Calculated properties

With PET-MAD-S 1.6 (machine-learned potential), we obtain for ordered AlP0.2Sb0.8 (Imm2) a polycrystalline shear wave velocity of 2.797 km s⁻¹ and a Debye temperature (elastic) of 306.8 K.
Calculations on Fe9Mo3Co2 intermetallic (Amm2) with EAM (force field) yield a polycrystalline shear wave velocity of 3.079 km s⁻¹ and a Debye temperature (elastic) of 444.1 K.
With PBEsol, we obtain for Al2Ga2NPAs2 (C2) a polycrystalline shear wave velocity of 3.428 km s⁻¹ and a Debye temperature (elastic) of 429.2 K.
Calculations on Ni6Co2Cu3Al (Immm) with EAM (force field) yield a polycrystalline shear wave velocity of 2.762 km s⁻¹ and a Debye temperature (elastic) of 407.4 K.
With PET-OMAD-S (machine-learned potential), we obtain for Ag2SnGeSi2P6 (P1) a polycrystalline shear wave velocity of 2.781 km s⁻¹ and a Debye temperature (elastic) of 337.8 K.
Calculations on La2Ir2Al2Ga intermetallic (C2/m) with HSE06 yield a polycrystalline shear wave velocity of 2.251 km s⁻¹ and a Debye temperature (elastic) of 272.8 K.
Calculations on Cu2CdSiTe3S (Pc) with SevenNet-l3i5+D3(BJ) (machine-learned potential) yield a polycrystalline shear wave velocity of 1.696 km s⁻¹ and a Debye temperature (elastic) of 194.6 K.
With PET-OMat-S (machine-learned potential), we obtain for Ge6Si5C (Cm) a polycrystalline shear wave velocity of 3.630 km s⁻¹ and a Debye temperature (elastic) of 439.4 K.
With PET-MAD-S 1.6 (machine-learned potential), we obtain for ordered Ta0.5Nb2.5S4 (Pm) a polycrystalline shear wave velocity of 3.147 km s⁻¹ and a Debye temperature (elastic) of 386.2 K.
With PBEsol, we obtain for the strontium gadolinium oxide Sr2GdO4 (Pbam) a polycrystalline shear wave velocity of 2.688 km s⁻¹ and a Debye temperature (elastic) of 357.5 K.
With PET-OMat-S+D3(BJ) (machine-learned potential), we obtain for HgIn2PbICl3 (Cm) a polycrystalline shear wave velocity of 1.179 km s⁻¹ and a Debye temperature (elastic) of 124.8 K.
With PBEsol, we obtain for the strontium yttrium oxide SrYO4 (C2/m) a polycrystalline shear wave velocity of 2.216 km s⁻¹ and a Debye temperature (elastic) of 305.5 K.
With PET-MAD-S 1.6 (machine-learned potential), we obtain for ordered AlSb0.25P0.75 (P-43m) a polycrystalline shear wave velocity of 3.707 km s⁻¹ and a Debye temperature (elastic) of 433.5 K.
With MACE-MPA-0+D3(BJ) (machine-learned potential), we obtain for Li2SnS2O (P1) a polycrystalline shear wave velocity of 2.291 km s⁻¹ and a Debye temperature (elastic) of 292.3 K.
Calculations on Mg2MnCdS2Te2 (Cm) with SevenNet-0 (machine-learned potential) yield a polycrystalline shear wave velocity of 1.752 km s⁻¹ and a Debye temperature (elastic) of 192.7 K.
With MACE-MPA-0 (machine-learned potential), we obtain for NaAg3ZrSe2S2 (Cmm2) a polycrystalline shear wave velocity of 1.648 km s⁻¹ and a Debye temperature (elastic) of 182.8 K.
Calculations on BaSrCdHg3 (R3m) with PET-OMAD-S (machine-learned potential) yield a polycrystalline shear wave velocity of 1.072 km s⁻¹ and a Debye temperature (elastic) of 119.0 K.
With PBEsol, we obtain for the cesium rubidium silver sulfide CsRbAg6S4 (C2/m) a polycrystalline shear wave velocity of 1.266 km s⁻¹ and a Debye temperature (elastic) of 136.1 K.
Calculations on ordered PuSb0.25P0.75 (Pm-3m) with PET-OMat-S (machine-learned potential) yield a polycrystalline shear wave velocity of 2.091 km s⁻¹ and a Debye temperature (elastic) of 236.7 K.
Calculations on LaPrMo4Si4C2 (I4/mmm) with PET-OMat-S (machine-learned potential) yield a polycrystalline shear wave velocity of 3.713 km s⁻¹ and a Debye temperature (elastic) of 484.1 K.
With PBEsol, we obtain for Ru3Rh3Co2 intermetallic (R-3m) a polycrystalline shear wave velocity of 3.729 km s⁻¹ and a Debye temperature (elastic) of 527.4 K.
Calculations on CrAl4 intermetallic (I4/m) with r²SCAN (remark: doubtful: it relaxed to a cell whose proportions differ from the given one's by over 8%) yield a polycrystalline shear wave velocity of 4.043 km s⁻¹ and a Debye temperature (elastic) of 541.6 K.
Calculations on the copper aluminum indium sulfide Cu4AlInS6 (Cm) with PET-OMat-S (machine-learned potential) yield a polycrystalline shear wave velocity of 2.350 km s⁻¹ and a Debye temperature (elastic) of 293.2 K.
With PET-OMat-S (machine-learned potential), we obtain for Sr2Cu2In2Se3S3 (Cm) a polycrystalline shear wave velocity of 1.867 km s⁻¹ and a Debye temperature (elastic) of 219.6 K.
With SevenNet-0 (machine-learned potential), we obtain for the titanium nickel platinum germanide Ti4Ni3PtGe4 (P-43m) a polycrystalline shear wave velocity of 2.053 km s⁻¹ and a Debye temperature (elastic) of 274.7 K.
With PBEsol, we obtain for the cesium rubidium indium oxide CsRbIn2O2 (Cm) a polycrystalline shear wave velocity of 1.636 km s⁻¹ and a Debye temperature (elastic) of 183.4 K.
With PET-OMat-S (machine-learned potential), we obtain for CrWMn2Rh12 (I4/mmm) a polycrystalline shear wave velocity of 3.357 km s⁻¹ and a Debye temperature (elastic) of 461.9 K.
Calculations on BaSrZnP2 (Cmc21) with PBEsol yield a polycrystalline shear wave velocity of 2.538 km s⁻¹ and a Debye temperature (elastic) of 283.1 K.
Calculations on Mg2HgZnSe2S2 (C2) with PET-OMat-S (machine-learned potential) yield a polycrystalline shear wave velocity of 2.075 km s⁻¹ and a Debye temperature (elastic) of 237.1 K.
Calculations on VCo2Ni3 intermetallic (Cm) with SevenNet-0 (machine-learned potential) yield a polycrystalline shear wave velocity of 2.541 km s⁻¹ and a Debye temperature (elastic) of 383.4 K.
With PBEsol, we obtain for ordered ZnTe0.5Se0.5 (Pmc21) a polycrystalline shear wave velocity of 2.133 km s⁻¹ and a Debye temperature (elastic) of 242.5 K.
Calculations on Cs2CaSe2 (Ibam) with PBEsol yield a polycrystalline shear wave velocity of 1.189 km s⁻¹ and a Debye temperature (elastic) of 116.1 K.